Computed values

Calculations on a neutral Pt monovacancy in MgPt2Al [I4/mmm] (32-atom cell, μi = μi(pure element)) with PET-MAD-S 1.6 (machine-learned potential) yield a defect formation energy of 1.9 eV.

Calculations on a neutral Zr-on-Ga antisite in ZrRuCoGa [F-43m] (32-atom cell, μi = μi(pure element)) with PBEsol yield a defect formation energy of 0.7 eV.

With r²SCAN, we obtain for a neutral Y vacancy in K2YBiS4 [P2/m] (32-atom cell, from the pure elements) a defect formation energy of 10.3 eV.

Calculations on a neutral Ta monovacancy in TaIr [P4/mmm] (32-atom cell, Ta-rich growth conditions) with r²SCAN yield a defect formation energy of 2.5 eV.

With r2SCAN+D4, we obtain for a neutral Te-on-In antisite in Ba2InTe4 [P21/m] (28-atom cell, μi = μi(pure element)) (remark: doubtful: it includes the strain energy of another functional's geometry) a defect formation energy of 2.3 eV.

Calculations on a neutral Zn-on-Mg antisite in MgLaCuZn [F-43m] (32-atom cell, μi = μi(pure element)) with r²SCAN yield a defect formation energy of 0.3 eV.

With PBEsol, we obtain for a neutral Ga vacancy (site 1 of 6) in Ga6N4PAs [P3m1] (36-atom cell, from the pure elements) a defect formation energy of 4.6 eV.

With HSE06, we obtain for a neutral Zn monovacancy (6-fold site) in CdZnSiO4 [Cm] (28-atom cell, μi = μi(pure element)) (remark: doubtful: it includes the strain energy of another functional's geometry) a defect formation energy of 6.0 eV.

Calculations on a neutral Ga monovacancy (next to 8 Al and 4 Ga) in Ga5Al7 [C2/m] (36-atom cell, Al-rich growth conditions) with r2SCAN+D4 (remark: doubtful) yield a defect formation energy of 0.5 eV.

Calculations on a neutral Sc vacancy (site 1 of 3) in Sc3InGa2N6 [Amm2] (24-atom cell, from the pure elements) with PBEsol yield a defect formation energy of 9.1 eV.

Calculations on a neutral interstitial B atom in Ag3GaTe4 [I-42m] (32-atom cell, μi = μi(pure element)) with r²SCAN yield a defect formation energy of 1.4 eV.

Calculations on a neutral Cd monovacancy (site 2 of 4) in Cd2HgTe3 [Cm] (36-atom cell, μi = μi(pure element)) with LDA yield a defect formation energy of 2.1 eV.

With PBEsol, we obtain for a neutral Mn-on-Sr antisite (site 3 of 3) in Sr3Mn2FeO9 [P3m1] (45-atom cell, μi = μi(pure element)) a defect formation energy of 5.2 eV.

Calculations on a neutral Sb monovacancy (next to 1 Al and 3 In) in In4Al4As5Sb3 [Cm] (32-atom cell, μi = μi(pure element)) with PBEsol (remark: doubtful: it relaxed to a cell whose proportions differ from the given one's by over 8%) yield a defect formation energy of 1.9 eV.

With PBEsol, we obtain for a neutral As-on-In antisite in In2Ga2AlAs5 [I-4m2] (30-atom cell, μi = μi(pure element)) a defect formation energy of 1.6 eV.

Calculations on a neutral O interstitial in Si [Ia-3] (32-atom cell, from the pure elements) with MACE-MPA-0 (machine-learned potential) yield a defect formation energy of -2.7 eV.

With PBEsol, we obtain for a neutral Hg-on-S antisite (next to 1 Cd and 3 Hg) in CdHg2S3 [Cm] (30-atom cell, μi = μi(pure element)) a defect formation energy of 2.4 eV.

With SevenNet-l3i5+D3(BJ) (machine-learned potential), we obtain for a neutral O vacancy in KLuO2 [R-3m] (28-atom cell, from the pure elements) a defect formation energy of 7.7 eV.

Calculations on a neutral Mg-on-Ca antisite (site 1 of 2) in Ca3MgIn12 [P4/mmm] (32-atom cell, from the pure elements) with r²SCAN yield a defect formation energy of 1.5 eV.

With rev-vdW-DF2, we obtain for a neutral S monovacancy (site 2 of 2) in Y4SiSeS2 [P2/m] (32-atom cell, μi = μi(pure element)) (remark: doubtful: it includes the strain energy of another functional's geometry) a defect formation energy of 4.7 eV.

With r2SCAN+D3(BJ), we obtain for a neutral Pt monovacancy (site 1 of 5) in Sc3TaPt12 [P4/mmm] (32-atom cell, μi = μi(pure element)) a defect formation energy of 2.5 eV.

With PET-OMat-S (machine-learned potential), we obtain for a neutral Hf monovacancy (next to 1 C and 5 N) in Hf5CN4 [I4/mmm] (50-atom cell, μi = μi(pure element)) a defect formation energy of 2.7 eV.

With HSE06, we obtain for a neutral As monovacancy in La2AsSe [P4/mmm] (32-atom cell, μi = μi(pure element)) (remark: doubtful: it includes the strain energy of another functional's geometry) a defect formation energy of 4.0 eV.

With r2SCAN+D3(BJ)-ATM, we obtain for a neutral Zn monovacancy (site 1 of 5) in HgZn5Se6 [P1] (24-atom cell, μi = μi(pure element)) a defect formation energy of 3.5 eV.